VTi₂HfO₈ (space group Cm, #8); r²SCAN; calculated largest energy gap near the Fermi level: 1.903 eV; calculated HOMO-LUMO gap: 0.751 eV
calcium selenite (CaSeO₃) (space group P2₁/c, #14); HSE; calculated largest energy gap near the Fermi level: 5.905 eV; calculated HOMO-LUMO gap: 5.905 eV
fergusonite LuNbO4 (space group C2/c); AM05; calculated largest energy gap near the Fermi level: 3.685 eV; calculated HOMO-LUMO gap: 3.685 eV
ScNaAs₂O₇ (space group C2, #5); RS-DDH; calculated largest energy gap near the Fermi level: 7.354 eV; calculated HOMO-LUMO gap: 7.354 eV
ScBi3S6 (space group P21/m), neutral Bi vacancy (site 1 of 3), 40-atom cell; r²SCAN; calculated largest energy gap near the Fermi level: 1.172 eV; calculated HOMO-LUMO gap: 0.000 eV
sodium hexafluorobismuthate (NaBiF₆) (space group R3̄, #148), Li_Na, on 1 of 4 sublattice sites; HSE; calculated largest energy gap near the Fermi level: 5.348 eV; calculated HOMO-LUMO gap: 5.289 eV
W₂InCuO₈ (space group P2, #3), V_O× (site 2 of 4), supercell size: 24 atoms; HSE; calculated largest energy gap near the Fermi level: 1.619 eV; calculated HOMO-LUMO gap: 1.619 eV
HgCd₅Se₄Te₂ (space group Cm, #8), Cd_Te× (next to 4 Cd), supercell size: 36 atoms; HSE; calculated largest energy gap near the Fermi level: 0.561 eV; calculated HOMO-LUMO gap: 0.342 eV
NbLaBa₂O₆ (space group C2/m, #12), Cd_Nb, on 1 of 4 sublattice sites; HSE (remark: doubtful); calculated largest energy gap near the Fermi level: 3.367 eV
YFrPo₂ (space group P6₃/mmc, #194), I_Po, 25% I doping; HSE12s (remark: doubtful: the moment doesn't fit the electron count, so bands are partly filled on this k-mesh); calculated largest energy gap near the Fermi level: 1.149 eV; calculated HOMO-LUMO gap: 0.000 eV; total spin magnetic moment of the cell: 0.556 μB; maximum site-projected spin moment: 0.256 μB
Cu₂MgSiSe₄ (space group Pmn2₁, #31), Pt_Si, on 1 of 4 sublattice sites; RS-DDH+SOC; calculated largest energy gap near the Fermi level: 0.815 eV; calculated HOMO-LUMO gap: 0.756 eV
Ag2FeSiS4 (space group Pc); mBEEF; calculated largest energy gap near the Fermi level: 0.752 eV; calculated HOMO-LUMO gap: 0.752 eV
AlSCl (space group P2₁/m, #11), S_Cl×, supercell size: 48 atoms; RS-DDH (remark: doubtful); calculated largest energy gap near the Fermi level: 3.207 eV
Mg2SeI2, S substituting for Se in a sheet, 1 in 7; vdW-DF2; calculated largest energy gap near the Fermi level: 2.582 eV; calculated HOMO-LUMO gap: 2.582 eV
InAl7N8 (space group Cm), neutral Al vacancy (site 3 of 5), 32-atom cell; r²SCAN; calculated largest energy gap near the Fermi level: 1.627 eV; calculated HOMO-LUMO gap: 0.698 eV
Al₃AsSb₂ (space group Pm, #6), Mg_Al (site 4 of 6), on 1 of 12 sublattice sites; rSCAN; calculated largest energy gap near the Fermi level: 0.989 eV; calculated HOMO-LUMO gap: 0.000 eV
BeGePAs (space group I2₁2₁2₁, #24), V_P×, supercell size: 64 atoms; HSE (remark: doubtful); calculated largest energy gap near the Fermi level: 0.451 eV
SnPb₃S₄ (space group Pmn2₁, #31), V_S× (site 1 of 3), supercell size: 32 atoms; evGW0@r²SCAN; calculated largest energy gap near the Fermi level: 0.437 eV; calculated HOMO-LUMO gap: 0.437 eV
Cu₃BaO₄ (space group Cmmm, #65); CAM-B3LYP (remark: doubtful); calculated largest energy gap near the Fermi level: 5.740 eV; calculated HOMO-LUMO gap: 5.740 eV; maximum site-projected spin moment: 0.656 μB
alpha-molybdenum trioxide; DSH; calculated largest energy gap near the Fermi level: 4.121 eV; calculated HOMO-LUMO gap: 4.121 eV [measured: band gap 2.9 eV (crystalline)]
SbS₂ (space group C2/m, #12), Te_Sb (site 2 of 2), on 1 of 12 sublattice sites; rVV10; calculated largest energy gap near the Fermi level: 0.707 eV; calculated HOMO-LUMO gap: 0.000 eV
brownmillerite dicalcium aluminate, C_Al (4-fold site), on 1 of 8 sublattice sites; HISS; calculated largest energy gap near the Fermi level: 3.455 eV; calculated HOMO-LUMO gap: 3.455 eV; total spin magnetic moment of the cell: 1 μB; maximum site-projected spin moment: 0.263 μB
AuRbF₆ (space group R3̄, #148); HSE; calculated largest energy gap near the Fermi level: 4.564 eV; calculated HOMO-LUMO gap: 4.564 eV
ScK₂CsP₂O₈ (space group P3̄m1, #164); M06-2X; calculated largest energy gap near the Fermi level: 9.645 eV; calculated HOMO-LUMO gap: 9.645 eV